When the band of the umbrella of GeH3 bonded to Ge (one mode per cell) at the reacting site after the step GeH4(g) → GeH3* + H* (at two bonded surface atoms (bare Ge and bare Ge)) on Si(110) covered with hydrogen except at the reacting site (1.3 nm² supercell) is calculated with PBEsol (remark: not checked against measurements; the product may have lower forms), the infrared intensity (per cell, field normal to the surface) is 75 km/mol.
We ran rev-vdW-DF2 on the band of the C-H stretch of CH3 bonded to N (the lower in wavenumber of 2 such; one mode per cell) at the reacting site after the step Ge-H* + Hf(NEtMe)4 → Ge-NEtMe* + HfH(NEtMe)3 on dimerized Ge(100) slab (2×1 reconstruction, one terminal H per dimer atom) (1.3 nm² supercell) (remark: not checked against measurements; the product may have lower forms) and found that its infrared intensity (per cell, field normal to the surface) is 11 km/mol.
When the band of the antisymmetric Si-N stretch of NH bonded to two Si (one mode per cell) at the reacting site after the step N-H* + SiHCl3 → N-SiHCl2* + HCl on β-phase Si3N4 (0001) surface with areal densities of 6.0 NH2/nm² and 6.0 NH/nm² (1.5 nm² supercell) is calculated with rev-vdW-DF2 (remark: not checked against measurements; the product may have lower forms), the infrared intensity (per cell, field normal to the surface) is 84 km/mol.
We ran PBEsol on the band of the Hf-O stretch of O bonded to two Al and Hf (mixed with the Al-O stretch of O bonded to two Al and Hf; one mode per cell) at the reacting site before the step O-HfCl3* + H2O → O-HfCl2(OH)* + HCl (earlier: HfCl4 binds at O-H and loses Cl as HCl) on hydroxylated α-Al2O3(0001), with 15.3 bridging OH per nm² (1.4 nm² cell) (remark: not checked against measurements) and found that its infrared intensity (per cell, field normal to the surface) is 110 km/mol.
We ran PBEsol on the band of the Si-O stretch of OH bonded to Si (mixed with the bend of OH bonded to Si; motion of the slab's own bonds; the lower in wavenumber of 2 such; one mode per cell) at the reacting site after the step O-MoCl4* + N2H4 → O-MoCl3(NHNH2)* + HCl (earlier: MoCl5 binds at O-H and loses Cl as HCl) on α-cristobalite SiO2(101) surface with 4.9 single silanol groups per nm² (1.6 nm² supercell) (remark: not checked against measurements; the product may have lower forms) and found that its infrared intensity (per cell, field normal to the surface) is 44 km/mol.
We ran PBEsol on the band of the rock of CH2 bonded to Al and C (mixed with the Al-C stretch of CH2 bonded to Al and C; the lower in wavenumber of 2 such; one mode per cell) at the reacting site after the step O-H* + AlEt3 → O-AlEt2* + C2H6 on hydroxylated (-111) face of monoclinic-phase HfO2 with singly coordinated OH at 2.3 nm⁻² and bridging OH at 2.3 nm⁻² (1.3 nm² supercell) (remark: not checked against measurements; the product may have lower forms) and found that its infrared intensity (per cell, field normal to the surface) is 1.3 km/mol.
When the band of the bend of GeH bonded to Ge and two Si (2 modes per cell) at the reacting site before the step O-H* + SiMe3(NMe2) → O-SiMe3* + HNMe2 on Si0.5Ge0.5(100) bearing OH at the Si end and H at the Ge end of each dimer, zigzagging along the dimer row (1.2 nm² supercell) is calculated with r2SCAN+rVV10 (remark: not checked against measurements; one random arrangement of the alloy), the infrared intensity (per cell, field normal to the surface) is 0.7 km/mol.
We ran r2SCAN+rVV10 on the band of the antisymmetric deformation of CH3 bonded to Mo and Si (mixed with the umbrella of CH3 bonded to Mo and Si; the lower in wavenumber of 2 such; one mode per cell) at the reacting site before the step Cl* + SiMe3* → SiMe3Cl (earlier: SiMe3Cl dissociates at its bond to Cl) on clean Mo(110) (1.1 nm² supercell) (remark: not checked against measurements) and found that its infrared intensity (per cell, field normal to the surface) is 0.0 km/mol.
When the band of the symmetric Si-Cl stretch of Cl bonded to Si (the 2nd highest in wavenumber of 3 such; one mode per cell) at the reacting site before the step O-H* + O-Si(SiCl3)Cl2* → (O)2Si(SiCl3)Cl* + HCl (earlier: Si2Cl6 binds at O-H and loses Cl as HCl; SiCl3 = trichlorosilyl) on a-InGaZnO4 terminated by OH at an areal density of 6.9 nm⁻² (1.2 nm² supercell) is calculated with rev-vdW-DF2 (remark: not checked against measurements; one small patch, and a learned potential made the glass), the infrared intensity (per cell, field normal to the surface) is 19 km/mol.
When the band of the W-O stretch of O bonded to Ru and W (one mode per cell) at the reacting site after the step WF6 → WF5* + F* on ruthenium(0001) carrying a quarter monolayer of oxygen in hcp hollows, (2×2) (1.0 nm² supercell) is calculated with r2SCAN+rVV10 (remark: not checked against measurements; the product may have lower forms), the infrared intensity (per cell, field normal to the surface) is 28 km/mol.
When the band of the Hf-Cl stretch of Cl bonded to Hf (one mode per cell) at the reacting site after the step HfCl4 → HfCl3* + Cl* on bare monoclinic ZrO2(-111) (1.3 nm² cell) is calculated with PBEsol (remark: not checked against measurements; the product may have lower forms; less sure, as it couples to atoms that were held; rough, from few k-points), the infrared intensity (per cell, summed over both in-plane directions) is 130 km/mol.
When the band of the symmetric C-H stretch of CH3 bonded to N (2 modes per cell) at the reacting site after the step SiMe3* → SiMe2* + Me* (earlier: SiMe3(NMe2) dissociates at its bond to NMe2) on clean Al(111) (1.1 nm² supercell) is calculated with PBEsol (remark: not checked against measurements; the product may have lower forms), the infrared intensity (per cell, field normal to the surface) is 9.4 km/mol.